Task: estimate the r²SCAN+rVV10 result for LiInThTe3 (space group Cmcm).
Answer: mean Bader charge on lithium atoms 0.87 e, mean Bader charge on indium atoms 0.59 e, mean Bader charge on thorium atoms 2.02 e and mean Bader charge on tellurium atoms -1.16 e

Q: What does r2SCAN give for Ce$_{2}$N$_{7}$P$_{3}$ (space group C2/c)?
A: The mean Bader charge on cerium atoms is 2.05 e, the mean Bader charge on phosphorus atoms is 3.57 e and the mean Bader charge on nitrogen atoms is -2.12 e.